Calculated properties

[N12-SX] PtSiS, thin (100)-oriented layer, about 9 Å thick, with oxygen in place of the outermost sulfur: theoretical band-gap energy = 0.8 eV
[DFT-r2SCAN] Al3Ga4P4As3 [R3m, rhombohedral], neutral As-on-Ga antisite defect (site 3 of 4), 42-site supercell: theoretical largest eigenvalue gap in the neighborhood of the Fermi level = 0.554 eV, theoretical gap between the highest occupied and lowest unoccupied levels = 0.554 eV
[vdW-DF-cx] PdCoGe2Si2 (11-20) surface [R3m, rhombohedral], t_film = 4.0 Å: E_vac − EF = 4.5 eV
[DFT-HSE06] Ga2Co (001) surface [Cmcm, orthorhombic], t_film = 17.2 Å: E_vac − EF = 4.1 eV
[DD-r2SCANH] CaKCl3 [Cmcm, orthorhombic] (remark: doubtful: the step to a band edge, which was taken from another method's bands, may not hold here): theoretical largest eigenvalue gap in the neighborhood of the Fermi level = 8.814 eV, theoretical gap between the highest occupied and lowest unoccupied levels = 8.814 eV
[DFT-r2SCAN] In2ZnPd2, thin (100)-oriented layer, around 10 Å in thickness, indices relative to the ordered structure's axes, outermost In exchanged for Mg: theoretical band-gap energy = 0.0 eV
[SevenNet-0 (machine-learned potential)] Y4LaP5 [Immm, orthorhombic]: bulk modulus = 82 GPa
[DFT-HSE06] TiHfN (001) surface [C2/m, monoclinic], t_film = 19.4 Å (remark: doubtful: it includes the strain energy of another functional's geometry): surface energy γ = 1.9 J/m²
[DFT-HSE06] ZnPd2Sr [C2/m, monoclinic], neutral Pd-on-Sr antisite defect (20-fold site), 36-site supercell: density of states N(E) averaged over approximately EF ± 0.4 eV = 0.239 states/eV per atom
[v2-sregTM] Rh4ZrSc5 (110) surface [P4/mmm, tetragonal], t_film = 9.0 Å: E_vac − EF = 3.9 eV
[HSE06+D3(BJ)] Pb2BaI6 [R-3m, rhombohedral], neutral I-on-Pb antisite defect, supercell size: 36 atoms, reference: pure elements (remark: doubtful: it includes the strain energy of another functional's geometry): ΔEf = 2.7 eV
[DFT-HSE06] In5P4Sb (010) surface [Cm, monoclinic], t_film = 8.5 Å: theoretical minimum direct band gap = 1.800 eV
[PET-MAD-S 1.6 (machine-learned potential)] BaPo [Fm-3m]: volume per atom = 46 Å^3/atom
[SevenNet-l3i5 (machine-learned potential)] SnPd2 [Pnma, orthorhombic], substitutional Ga on the Sn site, site fraction 1/8: energy of substitution = -0.3 eV
[DFT-PBEsol] Sn4CoFe3La4N4 [I-42m, tetragonal]: density of states N(E) averaged over approximately EF ± 0.4 eV = 0.582 states/eV per atom, spin polarization around the Fermi energy = -36.63 %, largest on-site spin moment = 2.141 μ_B, mixing energy relative to LaCoSnN and LaFeSnN in the P4/nmm structure = 10.36 meV atom⁻¹
[MACE-MPA-0 (machine-learned potential)] CaSrTe4 (100) surface [P4/nbm, tetragonal], t_film = 10.3 Å: surface energy γ = 0.4 J/m²
[DFT-r2SCAN] Ga2ZnAu2La (10-10) surface [P-3m1, trigonal], t_film = 11.4 Å: average distance from each atom to its closest neighbor = 2.684 angstrom, distance between the top and bottom atomic planes of the slab = 10.15 angstrom, shortest interatomic distance = 2.466 angstrom
[HISS] Au2Ni (001) surface [C2/m, monoclinic], t_film = 20.1 Å (remark: doubtful: it includes the strain energy of another functional's geometry): surface energy γ = 0.9 J/m²
[DFT-PBEsol] Cu5Sb (010) surface [C2/m, monoclinic], t_film = 3.7 Å: E_vac − EF = 4.3 eV
[DFT-r2SCAN] AlLuO3 [Imma, orthorhombic], neutral Lu vacancy, 40-site supercell: total magnetization of the cell = 3 μ_B, largest on-site spin moment = 0.711 μ_B
[DFT-PBEsol] Ga2AlFe9 [Immm, orthorhombic]: volume per atom = 11 Å^3/atom
[HISS] ScInS3 [Cmc21]: me* = 0.93 m₀
[BLYP] CaMg6VO8 [P4/mmm], neutral Mg vacancy (site 3 of 3), 32-atom cell, from the pure elements (remark: doubtful: it includes the strain energy of another functional's geometry): ΔEf = 2.5 eV
[DFT-r2SCAN] Pt (10-11) surface [P63/mmc, hexagonal], t_film = 8.6 Å: surface energy γ = 1.6 J/m² [measured: Pt (Fm-3m): mean surface energy 2.28 J/m² (at the melting point)]